First-principles data

According to DD-r2SCAN, a F–vacancy defect pair (F_O–V_O) in HfSiO4 (hafnium(IV) silicate) [No. 141] (at the energy minimum of the migration path) (remark: a rival form or path lies close; not checked against measurements) has a lowest principal value of the elastic dipole (positive if it expands the crystal) (charge +1, Fermi level at the valence band top) of -9.3 eV, a middle principal value of the elastic dipole (positive if it expands the crystal) (charge +1, Fermi level at the valence band top) of -3.8 eV and a highest principal value of the elastic dipole (positive if it expands the crystal) (charge +1, Fermi level at the valence band top) of -0.4 eV.

At the HSE06 + one-dimensional multiphonon theory level, a F–vacancy defect pair (F_N–V_Ga) in GaN (gallium mononitride) (N↑ − N↓ equivalent to 2 μB at q = +1 and 1 μB at q = 0) (remark: the spin is unsure; the carrier changes its orbital on the way; such values missed their lab check badly, and real capture can be far faster) shows a direct multiphonon capture cross-section at 300 K (hole capture at charge 0) of 1.1e-17 cm², a direct multiphonon capture cross-section at 150 K (hole capture at charge 0) of 8e-18 cm², a direct multiphonon capture cross-section at 450 K (hole capture at charge 0) of 1.8e-17 cm², a direct multiphonon capture coefficient at 300 K (hole capture at charge 0) of 1.1e-10 cm³/s and an activation energy of the capture cross-section near 300 K (hole capture at charge 0) of 0.02 eV.

At the rev-vdW-DF2 level, a three-layer MoSe2/WSe2/MoSe2 vdW heterostack with stacking order AbA-BcB-CbC (lowest layer first) (anion positions in capital letters, lowest plane first, strained to remove the lattice mismatch) (remark: not checked against measurements) shows a lattice constant of 3.296 Å, an interlayer binding energy (per interface) of 22.67 meV/Å², an electrostatic potential step (vacuum above minus below) of -52.9 mV and an out-of-plane 2D polarization (positive upward) of -0.468 pC/m.

At the r2SCAN+rVV10 level, the reaction Ge-O + H2O → Ge-OH + H-O of one molecule with one Ge-O bond in GeO2 in the amorphous state (attack on Ge bonded to 4 O, cleaving one typical 1.75 Å bond to O that bridges 2 Ge at 132°) (remark: this method missed its lab check on reaction energies; a learned potential made the glass; the attacked bond doesn't fully break) shows a reaction energy (from the free gas and the empty glass, negative if favourable) of 0.09 eV.

At the transition-state theory on rev-vdW-DF2//r2SCAN+rVV10 level, the etch step (*Ge)2(*GeH)GeH + HF(g) + NH3(g) → (*Ge)2(*GeH)GeF + H2(g) + NH3(g) (HF replacing H, with NH3 as the proton's relay) on Ge(100)(2×1) with two H atoms per dimer (one on each Ge) (computational cell spanning 1.28 nm² in the surface plane) (remark: r2SCAN+rVV10 missed its lab check on barriers) shows a log10 of the rate constant of crossing the barrier in s⁻¹ (from the adsorbed state, 25 °C) of -5.2, a log10 of the rate constant of crossing the barrier in s⁻¹ (from the adsorbed state, 250 °C) of 2.6 and a log10 of the rate constant of crossing the barrier in s⁻¹ (from the adsorbed state, 600 °C) of 6.7.

At the r2SCAN+rVV10//rev-vdW-DF2 level, Al(C2H5)2F(a) → Al(C2H5)2(a) + F(a) on the Al-terminated (110) face of Al3Ta (remark: the same calculation in rev-vdW-DF2 missed its lab check; the top lies below the separated reactants or products) shows an activation barrier from the adsorbed reactant of 0.77 eV and an energy of the transition state relative to the gas-phase reactant of -1.24 eV.

At the ωB97X-D3(BJ) level, the RuCl(CO)3···SiH3Cl product complex formed by gas-phase abstraction from RuCl2(CO)3 by SiH3 (total electron spin 1/2) shows a Ru-Cl distance (bond that the reaction breaks) of 2.68 Å, a Ru-Cl Mayer bond order (bond that the reaction breaks) of 0.32, a Si-Cl distance (bond that the reaction forms) of 2.10 Å and a Si-Cl Mayer bond order (bond that the reaction forms) of 0.96.

At the PBEsol ΔSCF on r2SCAN+rVV10 geometries level, an Al atom (bonded to F and 2 C) of gaseous fluorodimethylaluminium (AlMe2F) (gas phase, single molecule) (remark: its lab check passed, but lacked some of these elements; its calibration, in a metal, may not carry over) shows a core-level Al 2p3/2 binding energy (from the vacuum level, calibrated to one measured line) of 80.40 eV.

According to PBEsol on HSE06 geometries, a H–N defect pair (H_i–N_i) in baddeleyite-type hafnium dioxide (charge -1, spin 1/2, about C1 symmetry, nucleus: Hf with 7 O at 2.05 to 2.33 Å and 1 N at 2.28 Å, 2.28 Å from the atom with the most spin) (remark: this charge is never the stable one; the isotropic part lacks core polarization) has an isotropic ¹⁷⁷Hf hyperfine coupling a of -12.3 MHz and an axial ¹⁷⁷Hf hyperfine coupling b (A∥ = a + 2b) of 2.28 MHz.

According to ωB97M-V//ωB97X-D3(BJ), the gas-phase dissociative ionization e⁻ + AlMe(NH2)2 → Al(NH2)2 + CH3⁺ + 2 e⁻ (remark: not checked against measurements) has a thermochemical threshold energy at 0 K of 13.50 eV.

At the HSE06 level, substitutional Ge on the N site (Ge_N) in AlN (aluminium nitride) (charge +1, spin 1, about Cs symmetry, nucleus: Al with 3 N at 1.86 to 1.88 Å and 1 Ge at 2.28 Å, 2.28 Å from the atom with the most spin) (remark: the isotropic part lacks core polarization) shows an isotropic ²⁷Al hyperfine coupling a of 0.23 MHz and an axial ²⁷Al hyperfine coupling b (A∥ = a + 2b) of 3.12 MHz.

According to HSE06-D3(BJ)//r2SCAN+rVV10, the ligand transfer F* + HBr → Br* + HF, which hands Br to a top Zr atom (originally bonded to 5 F and 3 O) on fluorinated monoclinic ZrO2(-111), with 18.0 F per nm² (1.33 nm² cell) (remark: not checked against measurements; the starting site has a lower form; the surface is metastable, as it has a lower form) has an adsorption energy before reaction (negative if bound) of -0.40 eV.